crystal; symmetry; method; b-axis electron effective mass [m₀]; effective mass of electrons at an angle of 20° to the crystallographic a axis [m₀]; electron effective mass at 9° from [101] [m₀]
SrLaAuS3; P21/m; r2SCAN+rVV10; 0.27; 0.37; 1.0